With PBE0-D3(BJ), we obtain for the gas-phase reaction SiH3(StBu) → SiH3 + StBu a reactant Si-S distance to the leaving group of 2.125 Å, a sum of Wiberg-Mayer bond orders to the leaving ligand of 1.01, a relaxed force constant of the dissociating bond of 247 N/m, a net charge on the dissociating ligand in the undissociated reactant from Bader analysis of -0.68 e and a vertical electronic dissociation energy (unrelaxed fragments) of 360 kJ/mol.
With optB88-vdW//r2SCAN+rVV10, we obtain for (ethylcyclopentadienyl)(pyrrolyl)ruthenium adsorbed on a full inhibitor layer of acetic acid (bound by AcOH → C2H3O2* + ½ H2; 7.6 per nm²), less one molecule per cell, on clean ruthenium (0001) surface (1.57 nm² of surface per supercell) (remark: not checked against measurements) an energy change on adsorption of the intact molecule (negative if bound) of -0.78 eV.
With r²SCAN, we obtain for Li on Mg's site in MgO [Fm-3m] a Bader charge on Li for defect charge state q = -1 of 0.90 e.
With r2SCAN+rVV10, we obtain for the reaction B-O + HF → B-F + H-O of one molecule with one B-O bond in borosilicate glass with four B to 15 Si (modelled as Si30B8O72) (at one 1.37 Å bond picked for a low transition state, with the attacked B bonded to 3 O, and the leaving O to 1 B and 1 Si at an angle of 125° to the bond) (remark: barely checked against measurements; the glass is a bond-switching model; probably about 0.2 eV too low, to judge by coupled cluster on molecules; the attacked bond doesn't fully break) an energy of the transition state with respect to the separated reactants (free molecule and glass) of 0.38 eV and a transition-state energy above the molecule's lowest state beside the bond of 0.86 eV.
Calculations on gaseous Al(OMe)3 (name: trimethoxoaluminium) with ωB97M-V//ωB97X-D3(BJ) (remark: the ion is at best metastable) yield an Al-centred 3p character of the orbital holding the additional electron in the structurally relaxed anion of 34 %, an Al-centred 3s character of the orbital holding the additional electron in the structurally relaxed anion of 30 %, an O-centred 2p character of the orbital holding the additional electron in the structurally relaxed anion of 13 %, a C-centred 2p character of the orbital holding the additional electron in the structurally relaxed anion of 4 %, a residual weight of the relaxed anion's extra-electron orbital after projecting out the occupied free-atom shells of 14 % and an RMS radius of the excess-electron orbital in the relaxed anion of 2.2 Å.
With r²SCAN, we obtain for NiAl [Pm-3m] (in compression along [100], other stresses relaxed) (remark: past the first instability in r2SCAN) a dilatation ΔV/V_0 at an applied compressive strain of 12% of -3.5 %, a dilatation ΔV/V_0 at an applied compressive strain of 14% of -4.5 %, a dilatation ΔV/V_0 at an applied compressive strain of 16% of -5.5 %, a dilatation ΔV/V_0 at an applied compressive strain of 18% of -6.6 %, a dilatation ΔV/V_0 at an applied compressive strain of 20% of -7.9 % and a dilatation ΔV/V_0 at an applied compressive strain of 22% of -8.9 %.
Calculations on antipolar orthorhombic (Pbca) Hf0.5Zr0.5O2 with Mg on 3.12% of the cation sites and compensating vacancies on 1.56% of the O sites (clamped to the polar phase's (111) plane at -2% biaxial strain, in its own lowest orientation, one quasi-random Zr16Hf15MgO63 cell) with r2SCAN+rVV10 (remark: not checked against measurements) yield a min(a_pc, b_pc, c_pc) of 4.985 Å, an intermediate-length cell edge in the pseudocubic setting of 5.044 Å and a longest edge of the pseudocubic cell of 5.200 Å.
With r2SCAN+rVV10//rev-vdW-DF2, we obtain for the reaction MoO2F2* + AlH2* → AlH2F* + MoO2F* on Mo(110) (remark: the same calculation in rev-vdW-DF2 missed its lab check; a lower path, on which other bonds change too, may exist) an activation barrier from reactants adsorbed at infinite separation of 0.48 eV.
With r2SCAN+rVV10, we obtain for AlMe2Cl adsorbed on β-Si3N4(0001) with 6.0 F and 6.0 NH per nm² (coverage 0.67 per nm², intact) (remark: not checked against measurements) an E_ad with ½ E([AlMe2Cl]2) as the gas-phase reference of -0.18 eV.
Calculations on a vacancy of O next to a vacancy of Ti in rutile TiO2 [P42/mnm] (charge -1, spin 1/2, about C1 symmetry, nucleus: O with 2 Ti at 1.75 to 1.86 Å, 2.77 Å from the atom with the most spin) with PBEsol on HSE06 geometries (remark: this charge is never the stable one) yield an a_iso(¹⁷O) of -3.74 MHz, an anisotropic part b of the ¹⁷O hyperfine interaction (A∥ = a_iso + 2b) of -5.21 MHz, a ¹⁷O quadrupole coupling constant of -0.85 MHz and an atomic spin population (Voronoi partitioning) of 0.034 electrons.
With GGA-PBEsol, we obtain for a Ta_Si center in CoSi (cobalt monosilicide) [P2_13] (remark: not checked against measurements) a formation energy above that of the most favorable Ta site, at the Co-rich extreme where the formation energy of a native defect falls to zero of 0.00 eV, a formation energy above that of the most favorable Ta site, at the Si-rich extreme where the formation energy of a native defect falls to zero of 0.39 eV and a ΔE_f relative to the most stable Ta site (midpoint chemical potentials) of 0.00 eV.
Calculations on the reaction CH3* + H* → CH4(g) (recombinative desorption) at two neighbouring top atoms (Ga-CH3 and Ga-H) on (0001)-oriented GaN with an otherwise H-terminated surface and one Sc in place of the nearest top atom of the same kind that is not bound to the reacting site (0.75 ML H coverage, 1.05 nm² surface cell) with transition-state theory on r2SCAN+rVV10 (remark: this method missed its lab check on barriers; the surface rearranged as it relaxed) yield a log10 k (k in s⁻¹) at 700 °C of -5.3, a log10 k (k in s⁻¹) at 900 °C of -2.2 and a log10 k (k in s⁻¹) at 1100 °C of 0.1.
Calculations on Ge (Fd-3m) with N on 1.85% of the Ge sites (8.1×10²⁰ cm⁻³) (periodic array of neutral dopants, at the undoped r2SCAN lattice, no spin-orbit coupling, conduction band edge taken at L) with HSE06 on r2SCAN geometries (remark: not checked against measurements; its carriers are neither clearly free nor bound) yield a conduction band energy at the Γ point with respect to the CBM in the pristine host of -0.035 eV and an E_c(0.81 ΓX) − E_CBM in the undoped host of 0.318 eV.
With r2SCAN+rVV10, we obtain for a 2-atom Ir cluster on monolayer WS2 (remark: this method missed its lab check; reactions weren't searched for, so a lower one may exist) an energy of the surface-bond-breaking configuration relative to the lowest-energy intact configuration of -2.17 eV.
Calculations on antipolar orthorhombic Pbca HfO2 with a samarium cation fraction of 6.25% and a compensating oxygen-vacancy concentration of 1.56% of O sites (stress-free, Hf30Sm2O63 SQS supercell, one configuration) with r2SCAN+rVV10 (remark: not checked against measurements) yield a min(a_pc, b_pc, c_pc) of 5.031 Å, an intermediate-length cell edge in the pseudocubic setting of 5.079 Å and a longest edge of the pseudocubic cell of 5.241 Å.
With CCSD(T)//ωB97X-D3(BJ), we obtain for the gas-phase dissociative electron attachment e⁻ + (COF)2 → OCFCO⁻ (as loosely held pieces) + F (parent molecule: oxalyl fluoride) (remark: not checked against measurements) a reaction threshold energy from thermochemistry at 0 K of 2.42 eV.
With HISS, we obtain for a vacancy of O next to a vacancy of O in InGaZnO4 [P2/m] (with its cations ordered, on the O site with 1 Ga + 3 In neighbours at a mean 2.15 Å and the O site with 1 Ga + 3 In neighbours at a mean 2.15 Å, net spin 1 μB at charge +3 and 0 μB at charge +2) (remark: one charge is never the lowest (negative U); an unsure charge correction; such values missed their lab check) a structural relaxation energy of the q = +3 state from the atomic positions of the q = +2 state of 1.18 eV, a Huang–Rhys factor in charge state +3, starting from the geometry of charge state +2 of 63, an effective phonon energy at charge +3, +3/+2 configuration coordinate of 16 meV, a structural relaxation energy of the q = +2 state from the atomic positions of the q = +3 state of 1.09 eV, a Huang–Rhys factor in charge state +2, starting from the geometry of charge state +3 of 53 and an effective phonon energy at charge +2, +3/+2 configuration coordinate of 17 meV.
With r²SCAN, we obtain for a H_i-Cl_O pair in m-zirconia (charge 0, at a 3-fold site of O, C1 symmetry, local vibrational mode: the 2nd highest of 3) a KE(defect H)/KE(mode) of 0.95.
Calculations on interstitial P in amorphous Ti37Al27C36 (starting positions at the largest voids, after relaxation, mean over sites) with PBEsol on r2SCAN geometries (remark: the same calculation in r2SCAN missed its lab check; a learned potential made the glass; single hops understate the barrier to diffusion) yield a min E_m (single hop) of 1.09 eV and an E_sol at the TS of the minimum-barrier hop (vs. bulk P) of 0.32 eV.
Calculations on a parallel bilayer of H-WTe2 on H-MoTe2 midway between AbA BcB and AbA CaC stacking (site letters run upward, cations lowercase and anions uppercase, layers constrained to equal in-plane lattice constants) with optB86b-vdW (remark: not checked against measurements) yield a change in electrostatic potential from the bottom vacuum to the top vacuum of 37.3 mV.
With ωB97M-V/SMD//B3LYP-D4 with no outer waters and a literature proton hydration energy, we obtain for the ionization equilibrium [TaOCl(OH)3(H2O)]⁻ ⇌ H⁺ + [TaOCl(OH)4]²⁻ in water (remark: this method missed its lab check; the method's mean absolute error on like measurements is 4.1 log units) an acidity constant pK_a at 25 °C of 6.3 and a standard reaction Gibbs energy at 25 °C of 35.9 kJ/mol.
With transition-state theory on optB88-vdW//r2SCAN+rVV10, we obtain for the reaction RuO4 → RuO3* + O* on adsorbate-free (010) face of NiSi (Miller indices referred to the Pnma cell with b shortest) (at a gas pressure of 10 Pa, in a 1.13 nm² simulation cell) (remark: r2SCAN+rVV10 missed its lab check on sticking probabilities; a higher saddle may lie on the way; a structure isn't fully relaxed; other bonds change too; the slab has a lower form) a log10(k_−1/s⁻¹) for the reverse step at 250 °C of -0.7 and a log10 of the reaction probability per surface collision at 250 °C of 0.0.
With r2SCAN+rVV10, we obtain for benzotriazole adsorbed on bare α-MoO3(010) (non-dissociative adsorption, θ = 0.77 nm⁻²) (remark: the gap nearly closes, so it's sensitive to the cell and method) a closest nonbonded contact between adsorbate H and surface O of 2.47 Å.
With HSE06 + transition-state theory with a kT/h prefactor, we obtain for an O vacancy near the interface of monoclinic HfO2 with its (001) face on amorphous SiO2 (0.7 Å into the monoclinic HfO2 from interface 1, total charge +1, reaction: H in the O vacancy → the vacancy + H on a nearby anion) (remark: one path at one site in one model; not checked against measurements) a log10(k_forward [s⁻¹]), ZPE included, at 125 °C of -31.6 and a log10(k_forward [s⁻¹]), ZPE included, at 400 °C of -13.2.
Calculations on the gas-phase dissociation SiI(NMe2)⁺ → Si(NMe2)⁺ + I with ωB97M-V//ωB97X-D3(BJ) (remark: not checked against measurements) yield a ΔE of dissociation at 0 K of 0.95 eV.
Calculations on Ga-doped wurtzite Al0.67Sc0.33N with Ga on 8.33% of cation sites ((0001)-oriented film at -3% biaxial strain, single Al28Sc16Ga4N48 special quasirandom structure) with DFT-LDA (remark: not checked against measurements) yield a lattice constant a of 3.150 Å and a c-axis length of 5.138 Å.
With DFT-LDA, we obtain for an antiparallel bilayer of SnS2 in AbC CbA stacking (at +2% biaxial strain, sites lettered from the bottom, anions in capitals) (remark: not checked against measurements) a total energy relative to the AbC AcB stacking of 91.23 meV per unit cell and a spacing of the atomic planes bounding the van der Waals gap of 3.675 Å.
Calculations on H-passivated Si(111) (one H per top Si atom) in which 2.6 H/nm² have been swapped for F (periodic surface cell, 1.15 nm² in area) with r2SCAN+rVV10 (remark: this method missed its lab check on level shifts) yield a vacuum-level shift ΔE_vac from the unmodified surface, with the slab-interior potential as reference of 0.62 eV.
Calculations on an O atom (bonded to 1 Ga and 2 Zn; 3.10 Å from the defect) at an O vacancy (charge +2; the missing O was bonded to 1 In, 1 Ga and 2 Zn; nearest metals Zn at 1.7 Å, In at 2.3 Å, Ga at 2.5 Å, Zn at 3.1 Å and Zn at 3.3 Å) in a-In–Ga–Zn–O with cation ratio In:Ga:Zn = 1:1:2 with r²SCAN (remark: not checked against measurements; a learned potential made the glass; includes a lasting rearrangement of the glass; without the cell's charged background, about 0.2 eV higher per unit of positive charge; with the core hole its sign may differ) yield an O 1s binding energy shift in the initial-state approximation, relative to the O mean in the pristine film of -0.41 eV and an initial-state contribution to the O 1s binding energy shift, referenced to the same atom with no defect present of 0.27 eV.
With PBE0-D4//rev-vdW-DF2, we obtain for gaseous AlC9F6H16NO2 in the saturated vapor over solid Al2(C7H10F6NO2)2(Me)4 (C7H10F6NO2 has SMILES COCCNCC([O-])(C(F)(F)F)C(F)(F)F) (molecular solid in P21/c, primitive cell of 2 formula units, assumed to pack like the corresponding indium compound) (remark: the same calculation in rev-vdW-DF2 missed its lab check on differences between like compounds; melting and decomposition are ignored; this method overstates metal-organics' vapor pressures, on average over tenfold) a molar fraction at a saturation vapour pressure of 1 Torr of 1.
With PBE0-D3(BJ)//ωB97X-D3(BJ), we obtain for the gas-phase dissociative electron attachment e⁻ + BMeI2 → BMeI + I⁻ (remark: not checked against measurements) a reaction threshold energy from thermochemistry at 0 K of 0.53 eV.
Calculations on the gas-phase dissociative ionization e⁻ + WCl5(NHMe2) → WCl5⁺ + HNMe2 + 2 e⁻ with PBE0-D3(BJ)//ωB97X-D3(BJ) (remark: not checked against measurements) yield a reaction threshold energy from thermochemistry at 0 K of 9.87 eV.